First-principles data

compound, space group, system, method, remark, result
C15 ZrCo2, Fd-3m, "hafnium at the zirconium position, substituted fraction x = 1/8", AM05, -, electronic DOS in a window of about ±0.4 eV centered on the Fermi energy 1.284 states/eV per atom
Ni7 V6, R-3m, "neutral vanadium-site vacancy (14-fold site), calculated in a cell of 52 atoms", DFT (r2SCAN), doubtful, electronic DOS in a window of about ±0.4 eV centered on the Fermi energy 1.011 states/eV per atom; near-E_F spin polarization 8.59 %; total magnetization of the cell 15.62 μB; maximum site-projected spin moment 2.002 μB
Cr2 V1 W1, P4/mmm, "tantalum at the tungsten position, substituted fraction x = 1/8", HISS, -, electronic DOS in a window of about ±0.4 eV centered on the Fermi energy 0.502 states/eV per atom
Ba2 Mn1 Si3, Fmmm, -, hybrid DFT (HSE06), -, electronic DOS in a window of about ±0.4 eV centered on the Fermi energy 0.334 states/eV per atom; near-E_F spin polarization -20.69 %; maximum site-projected spin moment 4.337 μB
Sr2Mg2SiGe, P4mm, "neutral Sr vacancy (next to 4 Ge, 4 Mg and 1 Si), 24-atom cell", MVS, -, electronic DOS in a window of about ±0.4 eV centered on the Fermi energy 0.360 states/eV per atom
Au5 Nb1, P2/m, -, DFT (PBEsol), -, electronic DOS in a window of about ±0.4 eV centered on the Fermi energy 0.779 states/eV per atom; G_VRH 35.29 GPa; E_Hill 99.36 GPa; polycrystalline Poisson's ratio ν (Hill average) 0.408; longitudinal sound speed in the polycrystalline material 3.608 km s⁻¹; v_t (polycrystal) 1.424 km s⁻¹
Al6 Fe1, Cmcm, "sodium at the aluminum position (site 2 of 3), substituted fraction x = 1/24", DFT (r2SCAN), -, electronic DOS in a window of about ±0.4 eV centered on the Fermi energy 0.282 states/eV per atom
As1 Cu1 Ge1 Te1, R3m, -, hybrid DFT (HSE06), -, electronic DOS in a window of about ±0.4 eV centered on the Fermi energy 0.198 states/eV per atom
Sn4 Ti7, C2/m, -, hybrid DFT (HSE06), -, electronic DOS in a window of about ±0.4 eV centered on the Fermi energy 0.641 states/eV per atom
cubic Laves phase GdNi2, -, "neutral nickel-site vacancy, calculated in a cell of 24 atoms", DFT (PBEsol), -, electronic DOS in a window of about ±0.4 eV centered on the Fermi energy 0.744 states/eV per atom; near-E_F spin polarization -6.09 %; total magnetization of the cell 56.63 μB; maximum site-projected spin moment 6.992 μB
Co1 Ir2 Mn1, P4/mmm, "neutral manganese-site vacancy, calculated in a cell of 32 atoms", r2SCAN+rVV10, -, electronic DOS in a window of about ±0.4 eV centered on the Fermi energy 1.059 states/eV per atom; near-E_F spin polarization 11.36 %; total magnetization of the cell 36.91 μB; maximum site-projected spin moment 3.433 μB
AlB2-type YSi2, -, "ruthenium at the silicon position, substituted fraction x = 1/16", DFT (r2SCAN), -, electronic DOS in a window of about ±0.4 eV centered on the Fermi energy 0.395 states/eV per atom
Mg1 Ni1 Sc2, P4/mmm, "lead at the magnesium position, substituted fraction x = 1/8", AM05, -, electronic DOS in a window of about ±0.4 eV centered on the Fermi energy 0.809 states/eV per atom
Nb1 S1, P3m1, "zinc at the niobium position, substituted fraction x = 1/18", hybrid DFT (HSE06), -, electronic DOS in a window of about ±0.4 eV centered on the Fermi energy 0.507 states/eV per atom
Ta4NbW11Ge4Si28, I4mm, -, DFT (r2SCAN), -, electronic DOS in a window of about ±0.4 eV centered on the Fermi energy 0.219 states/eV per atom
Br6 Cu1 Mn1, C2/m, -, rVV10, -, electronic DOS in a window of about ±0.4 eV centered on the Fermi energy 0.574 states/eV per atom; near-E_F spin polarization 32.11 %; maximum site-projected spin moment 2.912 μB
Ba2 O6 Ru1 Ta1, Fm-3m, "niobium at the tantalum position, substituted fraction x = 1/4", DFT-LDA, -, electronic DOS in a window of about ±0.4 eV centered on the Fermi energy 0.429 states/eV per atom; near-E_F spin polarization -7.26 %; total magnetization of the cell 0.836 μB; maximum site-projected spin moment 0.168 μB
Mo1 Re1 S6 Ti1, -, "neutral molybdenum-on-sulfur antisite defect (next to 2 Mo and 1 Ti) in a sheet, calculated in a cell of 27 atoms", DFT-LDA, -, electronic DOS in a window of about ±0.4 eV centered on the Fermi energy 0.234 states/eV per atom
C3 Ge3 Si4, Cm, "neutral silicon-site vacancy (next to 2 C), calculated in a cell of 30 atoms", DFT (PBEsol), doubtful: a label or description may not fit the structure that was computed, electronic DOS in a window of about ±0.4 eV centered on the Fermi energy 0.159 states/eV per atom
As3 Zr4, I-43d, "neutral zirconium-site vacancy, calculated in a cell of 28 atoms", hybrid DFT (HSE06), -, electronic DOS in a window of about ±0.4 eV centered on the Fermi energy 0.414 states/eV per atom
theta-Al2Cu, I4/mcm, "Ta substituting for Cu, 25% Ta", HISS+SOC, -, electronic DOS in a window of about ±0.4 eV centered on the Fermi energy 0.298 states/eV per atom
Cu1 Si1 Y1, P63/mmc, "neutral yttrium-site vacancy, calculated in a cell of 24 atoms", hybrid DFT (HSE06), -, electronic DOS in a window of about ±0.4 eV centered on the Fermi energy 0.329 states/eV per atom
bcc Li, -, -, hybrid DFT (HSE06), -, electronic DOS in a window of about ±0.4 eV centered on the Fermi energy 0.393 states/eV per atom
Hf2 N4 Ti3, P-3m1, "manganese at the titanium position (3-fold site), substituted fraction x = 1/12", HSEsol, -, electronic DOS in a window of about ±0.4 eV centered on the Fermi energy 0.294 states/eV per atom; near-E_F spin polarization -1.10 %; maximum site-projected spin moment 3.804 μB
Al4 Fe1 La1, Pmma, -, optPBE-vdW, -, electronic DOS in a window of about ±0.4 eV centered on the Fermi energy 0.611 states/eV per atom
Ni1 Si5 Zr6, C2/m, dopants close together, DFT (r2SCAN), -, electronic DOS in a window of about ±0.4 eV centered on the Fermi energy 0.547 states/eV per atom
Hf1 N3 Ti1 Zr1, P-6m2, "oxygen at the nitrogen position (next to 3 Hf, 2 N and 3 Ti), substituted fraction x = 1/24", HSE12s, -, electronic DOS in a window of about ±0.4 eV centered on the Fermi energy 0.238 states/eV per atom
Al4 Ni1 Pt2 Ru1, I4/mmm, "gold at the nickel position, substituted fraction x = 1/4", hybrid DFT (HSE06), -, electronic DOS in a window of about ±0.4 eV centered on the Fermi energy 0.245 states/eV per atom
Ag1 Ca1 La1 Mg1, P4mm, -, WC, -, electronic DOS in a window of about ±0.4 eV centered on the Fermi energy 0.874 states/eV per atom
Zr2AgAl2, P4/mbm, -, DFT-LDA, -, electronic DOS in a window of about ±0.4 eV centered on the Fermi energy 0.527 states/eV per atom
YRh2PtB, P2/m, "Hf substituting for Y, 1 in 6", hybrid DFT (HSE06), -, electronic DOS in a window of about ±0.4 eV centered on the Fermi energy 0.260 states/eV per atom
Cu1 Ni1 Rh1 Ta1, I-4m2, "ruthenium at the rhodium position, 20% Ru doping", TM, -, electronic DOS in a window of about ±0.4 eV centered on the Fermi energy 0.501 states/eV per atom